First-principles data

When chromium tantalum niobium oxide (Cr16Ta15NbO88) [R3m] is calculated with r2SCAN+rVV10, the ρ is 4.99 g cm⁻³, the energy relative to the most stable decomposition products is 0 meV atom⁻¹ and the E_coh per atom is 6.06 eV atom⁻¹.
We ran r2SCAN+rVV10 on thortveitite-type Mg2As2O7 [C2/m] and found that its ρ is 4.00 g cm⁻³, its energy relative to the most stable decomposition products is 7 meV atom⁻¹ and its E_coh per atom is 4.79 eV atom⁻¹. As measured, Mg2As2O7 (C2/m) has a density of 4.004 g/cm³ (thortveitite type, X-ray density).
We ran r2SCAN on La2Pd4Al3 [Cmce] and found that its ρ is 7.50 g cm⁻³, its energy relative to the most stable decomposition products is 30 meV atom⁻¹, its E_coh per atom is 4.76 eV atom⁻¹ and its total DOS at the Fermi energy is 0.63 per eV per atom.
When strontium aluminum fluoride (Sr5Al3F19) [I4/m] is calculated with r2SCAN, the ρ is 4.14 g cm⁻³, the energy relative to the most stable decomposition products is 12 meV atom⁻¹ and the E_coh per atom is 5.43 eV atom⁻¹.
We ran r2SCAN on Hf5C4N [Immm] and found that its ρ is 12.87 g cm⁻³, its energy relative to the most stable decomposition products is -2 meV atom⁻¹, its E_coh per atom is 8.06 eV atom⁻¹ and its total DOS at the Fermi energy is 0.14 per eV per atom.
We ran r2SCAN on the Sc-Ag-Zn compound Sc4AgZn3 [P4/mmm] and found that its ρ is 5.33 g cm⁻³, its energy relative to the most stable decomposition products is 0 meV atom⁻¹, its E_coh per atom is 3.30 eV atom⁻¹ and its total DOS at the Fermi energy is 0.73 per eV per atom.
When the Y-Pd compound Y3Pd2 [R-3] is calculated with r2SCAN, the ρ is 6.49 g cm⁻³, the energy relative to the most stable decomposition products is 13 meV atom⁻¹, the E_coh per atom is 4.84 eV atom⁻¹ and the total DOS at the Fermi energy is 1.03 per eV per atom.
When hafnium carbide (Hf6C) [P-31m] is calculated with PBEsol, the ρ is 13.14 g cm⁻³, the energy relative to the most stable decomposition products is 65 meV atom⁻¹ and the total DOS at the Fermi energy is 0.62 per eV per atom.
When scandium bismuth telluride (Sc2BiTe) [P-6m2] is calculated with r2SCAN+rVV10, the ρ is 6.71 g cm⁻³, the energy relative to the most stable decomposition products is -17 meV atom⁻¹, the E_coh per atom is 4.50 eV atom⁻¹ and the total DOS at the Fermi energy is 0.46 per eV per atom.
We ran r2SCAN on calcium lanthanum ruthenium oxide (Ca2LaRuO6) [Pc] and found that its ρ is 5.22 g cm⁻³, its energy relative to the most stable decomposition products is -18 meV atom⁻¹ and its E_coh per atom is 5.86 eV atom⁻¹.
We ran r2SCAN on the Fe-Rh-Ga compound FeRh5Ga4 [R-3m] and found that its ρ is 10.47 g cm⁻³, its energy relative to the most stable decomposition products is -1 meV atom⁻¹, its E_coh per atom is 4.98 eV atom⁻¹ and its total DOS at the Fermi energy is 0.33 per eV per atom.
When Ba2CdB6O12 [R-3] is calculated with r2SCAN, the ρ is 4.18 g cm⁻³, the energy relative to the most stable decomposition products is -7 meV atom⁻¹ and the E_coh per atom is 6.34 eV atom⁻¹.